Calculated properties

Ni replacing Si at the NiSi2(111)/α-quartz SiO2(0001) coincidence interface (Si-terminated NiSi2, O-terminated SiO2), substituting on the most open Si site, one antisite atom per 0.88 nm², matched at 7:4 surface cells, rotated by 19.1°, SiO2 strained by 2.4% and 2.4%
functional: DFT-r2SCAN
remark: not checked against measurements; an idealized interface, with no sites tried inside the SiO2; the partner has distorted
segregation energy relative to a substitutional site in bulk NiSi2 (negative = favorable segregation): 2.06 eV